Computed values

## InGaZnO₄ with an amorphous structure, Ga atom (bonded to 4 O; 3.67 Å from the defect) at an O vacancy (charge 0; the missing O was bonded to 1 In and 3 Zn; nearest metals Zn at 1.6 Å, Zn at 1.8 Å, In at 1.9 Å, Zn at 2.5 Å and Ga at 3.3 Å)
LAK on r2SCAN geometries results
remark: such values missed their lab check; a learned potential made the glass
quadrupole coupling C_Q of ⁷¹Ga: 12.6 MHz